Simulation summary

| Compound | Case | Functional | Remark | Initial-state Ga 1s binding-energy shift (relative to its element's mean in the defect-free film) [eV] | Initial-state Ga 1s binding-energy shift (relative to the same atom without the defect) [eV] |
|---|---|---|---|---|---|
| amorphous InGaZnO4 generated with a cooling rate of 270 K/ps | Ga atom (bonded to 4 O; 3.80 Å from the defect) at an O vacancy holding two H (charge +2; as one H on metal and a hydroxyl; the missing O was bonded to 2 In and 2 Ga; nearest metals Ga at 1.8 Å, In at 2.0 Å, Ga at 2.4 Å, In at 2.6 Å and In at 3.7 Å) | DFT-r2SCAN | not checked against measurements; a learned potential made the glass; without the cell's charged background, about 0.2 eV higher per unit of positive charge; with the core hole its sign may differ | 0.07 | 0.12 |